DFT results

Compound & System & Method & Remark & Effective correlation energy U for defect charge q = 0 [eV] \\
\hline
hydrogen interstitial close to the amorphous HfO$_2$/amorphous SiO$_2$ interface & site in a-SiO$_2$ at 0.8 Å from interface no. 1, bound to 1 O in the +1 state and to 1 Hf in the -1 state & DFT-HSE06 & one site in one model; includes a wider rearrangement of the stack; the H stays a proton, with its electrons on the stack's own atoms; not converged with the cell's size; this method missed its lab check & -2.45 \\